Simulation summary

r²SCAN+rVV10 predicts that C10H13NOS (space group P-1) has an electron mass (at 27° from the normal to the bc plane) of 1.7 m_e, an electron mass (at 13° from [1−11]) of 4.4 m_e and an electron mass (at 23° from [111]) of 13 m_e.
r2SCAN gives PtCeBa2O6 (space group Fm-3m) a field gradient Vzz (Ba) of 0.00 ×10²¹ V/m², a field gradient Vzz (Ce) of 0.00 ×10²¹ V/m², a field gradient Vzz (Pt) of 0.00 ×10²¹ V/m², a field gradient Vzz (O) of 9.75 ×10²¹ V/m², a field gradient's asymmetry (O) of 0.00 and a quadrupole coupling size (O) of 6.03 MHz.
r2SCAN gives AuYLa (space group P4/nmm) a formation energy of -0.6 eV/atom.
r2SCAN gives C15 Laves phase Mg2Ce a unscreened plasma energy of free electrons of 2.76 eV, a least unscreened plasma energy over polarisations of 2.53 eV, a lowest plasmon of 10.80 eV, a plasmonic quality −ε1/ε2 at 633 nm of 0.81, a sunlight absorbed by an opaque piece of 34 % and a daylight through a 10 nm film of 34 %.